First-principles data

Compound  Space group  System  Method  Remark  ²⁹Si A-tensor principal component of least magnitude [MHz]  ²⁹Si principal hyperfine coupling constant (intermediate in magnitude) [MHz]  ²⁹Si principal hyperfine coupling constant of largest magnitude [MHz]
diamond cubic Si  Fd-3m  interstitial Ca, charge +1, spin 1/2, about C3v symmetry, nucleus: Si with 4 Si at 2.35 to 2.36 Å, 8.07 Å from the atom with the most spin, mean of 6 alike  DFT-HSE06  probably depends on the cell's size; the isotropic part lacks core polarization  -13.9  -14.0  -14.4